Computed values

| Crystal | Case | Theory | Remark | Result |
|---|---|---|---|---|
| gaseous Ni(C2H4)(CO)⁺ | doublet, cation of: carbonyl(ethylene)nickel | ωB97X-D3(BJ) | - | length of the shortest bond between central Ni and ligand C 1.928 Å; longest center-to-ligand Ni–C distance 2.170 Å; C-Ni-C2H4 angle 180 degrees |
| gaseous Ni(MeCp)2⁺ | doublet, cation of: bis(methylcyclopentadienyl)nickel | ωB97X-D3(BJ) | - | length of the shortest bond between central Ni and ligand C 2.081 Å; longest center-to-ligand Ni–C distance 2.123 Å; MeCp-Ni-MeCp angle 180 degrees |
| gaseous Ni(CO)4⁻ | doublet, anion of: tetracarbonylnickel | ωB97X-D3(BJ) | the ion is at best metastable | length of the shortest bond between central Ni and ligand C 1.779 Å; longest center-to-ligand Ni–C distance 2.117 Å; minimum bond angle θ(C–Ni–C) 97 °; widest C–Ni–C angle 117 ° |
| gaseous Ni(CO)3(SMe2)⁻ | doublet, in loosely held pieces, anion of: tricarbonyl(dimethyl sulfide)nickel | ωB97X-D3(BJ) | - | shortest Ni–C interatomic distance 1.772 Å; d(Ni–S) 4.812 Å |
| gaseous NiCp | name: (cyclopentadienyl)nickel | ωB97X-D3(BJ) | - | length of the shortest bond between central Ni and ligand C 2.134 Å; longest center-to-ligand Ni–C distance 2.162 Å |
| gaseous NiCp⁻ | triplet, anion of: (cyclopentadienyl)nickel | ωB97X-D3(BJ) | a ground state's spin is unsure | length of the shortest bond between central Ni and ligand C 2.257 Å; longest center-to-ligand Ni–C distance 2.288 Å |
| gaseous Ni(vtms)(CO)2 | name: dicarbonyl(vinyltrimethylsilane)nickel | ωB97X-D3(BJ) | - | length of the shortest bond between central Ni and ligand C 1.797 Å; longest center-to-ligand Ni–C distance 2.021 Å; C–Ni–C angle 114 °; smallest C-Ni-vtms angle 121 degrees; largest C-Ni-vtms angle 125 degrees |
| gaseous Ni(C2Me2)(CO)3 | name: (2-butyne)tricarbonylnickel | ωB97X-D3(BJ) | - | length of the shortest bond between central Ni and ligand C 1.803 Å; longest center-to-ligand Ni–C distance 2.193 Å; minimum bond angle θ(C–Ni–C) 110 °; widest C–Ni–C angle 112 °; smallest C-Ni-C2Me2 angle 106 degrees; largest C-Ni-C2Me2 angle 111 degrees |